An O atom (bonded to 1 In, 1 Ga and 1 Zn; to 1 In and 2 Ga without the defect; 1.82 Å from the defect) at an O vacancy (charge +2; the missing O was bonded to 1 Ga and 2 Zn; nearest metals Zn at 1.9 Å, Zn at 2.0 Å, Ga at 2.2 Å, Zn at 3.3 Å and Ga at 3.5 Å) in low-density amorphous structure of InGaZnO4 at 5.24 grams per cubic centimetre was studied in LAK on r2SCAN geometries (remark: such values missed their lab check; a learned potential made the glass), where its ¹⁷O C_Q equals 3.93 MHz.